Calculated properties

monoclinic SmK2P2S7 (C2), 300 K by r2SCAN+rVV10 -> median mean free path of heat carriers 16 nm, median speed of heat-carrying phonons 2.2 km s⁻¹, median τ of heat-carrying phonons 6.0 ps
hexagonal CrBa3N3 (P6_3/m), p-type conduction by HSE06 + spin-orbit coupling -> S at carrier concentration 1e+18 cm⁻³ and T = 900 K -21 μV/K, S at carrier concentration 1e+19 cm⁻³ and T = 900 K -21 μV/K, S at carrier concentration 1e+20 cm⁻³ and T = 900 K -21 μV/K, S at carrier concentration 1e+21 cm⁻³ and T = 900 K -26 μV/K